CsVOBr4 (space group C2) by r2SCAN+rVV10 -> electron effective mass mn* (density of states) 7.9 m_0, conduction-band effective DOS at 300 K 5.6e+20 cm⁻³, CB1–CB2 separation 1.38 eV, hole mass 2.7 m_0, mh* (DOS) 5.6 m_0, effective density of states at the valence band edge at 300 K 3.4e+20 cm⁻³
LiHg2AlS4 (space group I-4) by r2SCAN meta-GGA -> electron effective mass mn* (density of states) 0.26 m_0, conduction-band effective DOS at 300 K 3.2e+18 cm⁻³, CB1–CB2 separation 1.55 eV, hole mass 1.4 m_0, mh* (DOS) 2.8 m_0, effective density of states at the valence band edge at 300 K 1.2e+20 cm⁻³
ZnMnGe2O6 (space group C2/c) by r2SCAN+U -> electron effective mass mn* (density of states) 0.35 m_0, conduction-band effective DOS at 300 K 5.2e+18 cm⁻³, energy separation to the next conduction band of the same spin 1.79 eV, hole mass 11 m_0, mh* (DOS) 10 m_0, effective density of states at the valence band edge at 300 K 8e+20 cm⁻³
Ba8P3NCl4 (space group R-3m, rhombohedral) by r2SCAN+rVV10 -> electron effective mass mn* (density of states) 0.88 m_0, conduction-band effective DOS at 300 K 2.1e+19 cm⁻³, CB1–CB2 separation 0.01 eV, hole mass 6.3 m_0, mh* (DOS) 7.2 m_0, effective density of states at the valence band edge at 300 K 4.9e+20 cm⁻³
AlRbCs2Cl6 (space group Fm-3m, cubic) by r2SCAN+rVV10 -> electron effective mass mn* (density of states) 0.41 m_0, conduction-band effective DOS at 300 K 6.6e+18 cm⁻³, CB1–CB2 separation 0.89 eV, hole mass 3.7 m_0, mh* (DOS) 12 m_0, effective density of states at the valence band edge at 300 K 1e+21 cm⁻³
Li5BrCl4 (space group C2/m, monoclinic) by r2SCAN meta-GGA -> electron effective mass mn* (density of states) 0.45 m_0, conduction-band effective DOS at 300 K 7.6e+18 cm⁻³, CB1–CB2 separation 1.04 eV, hole mass 1.2 m_0, mh* (DOS) 3.0 m_0, effective density of states at the valence band edge at 300 K 1.3e+20 cm⁻³
VSnAgO5 (space group C2/c, monoclinic) by r2SCAN meta-GGA -> electron effective mass mn* (density of states) 1.3 m_0, conduction-band effective DOS at 300 K 3.8e+19 cm⁻³, CB1–CB2 separation 0.70 eV, hole mass 6.5 m_0, mh* (DOS) 12 m_0, effective density of states at the valence band edge at 300 K 1e+21 cm⁻³
SrSbO2Cl (space group Cmcm, orthorhombic) by r2SCAN meta-GGA -> electron effective mass mn* (density of states) 1.3 m_0, conduction-band effective DOS at 300 K 3.9e+19 cm⁻³, CB1–CB2 separation 0.81 eV, hole mass 2.6 m_0, mh* (DOS) 6.1 m_0, effective density of states at the valence band edge at 300 K 3.7e+20 cm⁻³